According to DFT (PBEsol), Ta3NbW2Ru2 (Pmm2) has a calculated band gap of 0.00 eV.
At the r2SCAN meta-GGA level, TiAg3F7 (R3m) shows a calculated band gap of 1.96 eV.
According to CHGNet 0.3.0 (machine-learned potential), L12 TiPd3 (Pm-3m) (+3% uniaxial strain along [111], other dimensions held) (remark: without LO-TO splitting) has a highest zone-center phonon frequency of 158 cm-1.
According to DFT (PBEsol), Al2S2Se (Immm) has a mean electron effective mass of 0.45 m_e.
According to DFT (PBEsol), Tl2HSeBr (P21/m) (remark: without LO-TO splitting) has a highest zone-center phonon frequency of 2211 cm-1.
At the Tersoff (force field) level, SiGe3 (R3m) (+3% biaxial strain in the (0001) plane, other dimensions held) shows a lowest optical phonon at the zone centre (negative if imaginary) of 76.51 cm⁻¹.
At the DFT (PBEsol) level, Zr2Ni2GaSb (I-42d) shows a formation energy of -0.76 eV/atom.
According to DFT (PBEsol), Zn5AgNi (P4/mmm) has a density of states within about 0.2 eV of the Fermi level of 0.358 states/eV per atom.